Q: What does GGA-PBEsol give for tetragonal MgAu2Al intermetallic (P4/mmm)?
A: The formation enthalpy is -0.50 eV/atom.

Q: What does r²SCAN give for LaLi5F8 (I-4m2)?
A: The formation enthalpy is -3.44 eV/atom.

Task: estimate the r²SCAN result for tetragonal Cr7Ir intermetallic (I4/mmm) (remark: doubtful).
Answer: formation enthalpy -0.01 eV/atom

Task: estimate the HSE result for orthorhombic YFeAl2 intermetallic (Cmcm).
Answer: formation enthalpy -0.35 eV/atom

Task: estimate the DFT-LDA result for rhombohedral barium lutetium telluride BaLuTe2 (R-3m).
Answer: formation enthalpy -1.50 eV/atom

Task: estimate the r2SCAN+SOC result for monoclinic HgNa2Br3Cl (Cm).
Answer: formation enthalpy -1.36 eV/atom

Q: What does r2SCAN+rVV10 give for tetragonal BSi2Sb (I-42d) (remark: doubtful: it includes the strain energy of another functional's geometry)?
A: The formation enthalpy is 0.13 eV/atom.

As measured, CuGaTe2 (I-42d) has a formation enthalpy of -168.2 kJ/mol.
Q: What does mBEEF give for CuGaTe2 (P-4m2)?
A: The formation enthalpy is -0.34 eV/atom.

Q: What does MACE-MPA-0 (machine-learned potential) give for tetragonal YLaSbC2 (I4mm)?
A: The formation enthalpy is 0.30 eV/atom.

Q: What does PET-OMat-S (machine-learned potential) give for orthorhombic AlNiCu intermetallic (Imma)?
A: The formation enthalpy is -0.20 eV/atom.

Task: estimate the BEEF-vdW result for trigonal Hf3SSeTe4 (P3m1).
Answer: formation enthalpy -1.01 eV/atom

Experiment gives BN (F-43m) a formation enthalpy of -266.8 kJ/mol (cubic (c-BN), 298 K, fluorine combustion calorimetry).
Q: What does rev-vdW-DF2 give for cubic boron nitride?
A: The formation enthalpy is -1.36 eV/atom.

Task: estimate the SCAN+rVV10 result for orthorhombic nickel palladium oxide Ni3PdO4 (Fmmm) (remark: doubtful: it includes the strain energy of another functional's geometry).
Answer: formation enthalpy -1.06 eV/atom

Q: What does GGA-PBEsol give for tetragonal silver mercury aluminum oxide AgHg2AlO4 (I-42m)?
A: The formation enthalpy is -1.01 eV/atom.

Q: What does r2SCAN+D3(BJ) give for CuIrSnS4 (Imma)?
A: The formation enthalpy is -0.63 eV/atom.

Task: estimate the PET-OMAD-S (machine-learned potential) result for hexagonal Cd5Ag intermetallic (P-6m2).
Answer: formation enthalpy -0.02 eV/atom

Q: What does AM05 give for rhombohedral Cd2YAsO6 (R3) (remark: doubtful: it includes the strain energy of another functional's geometry)?
A: The formation enthalpy is -1.70 eV/atom.

Q: What does GGA-PBEsol give for tetragonal ordered Sc0.2Ga0.8N (I-4m2)?
A: The formation enthalpy is -0.76 eV/atom.

Q: What does revTPSS give for monoclinic ordered CdPbAs0.5PSb0.5 (C2) (remark: doubtful: it includes the strain energy of another functional's geometry)?
A: The formation enthalpy is 0.18 eV/atom.

Task: estimate the r²SCAN result for Zr3V2NbN6 (P3m1).
Answer: formation enthalpy -1.48 eV/atom

Task: estimate the r2SCAN+rVV10 result for monoclinic W2ZrS5Se (Cm).
Answer: formation enthalpy -1.04 eV/atom

When Sn4Au (η, Aea2) is measured, the formation enthalpy is -38.7 kJ/mol (273 K).
Task: estimate the DFT-LDA result for eta-Sn4Au (Ccce).
Answer: formation enthalpy -0.09 eV/atom

Task: estimate the HSE result for rhombohedral ordered Ga0.75Al0.25P0.75As0.25 (R3m) (remark: doubtful: it includes the strain energy of another functional's geometry).
Answer: formation enthalpy -0.54 eV/atom

Task: estimate the PET-OMAD-S (machine-learned potential) result for Mg4SeTe3 (R3m).
Answer: formation enthalpy -0.91 eV/atom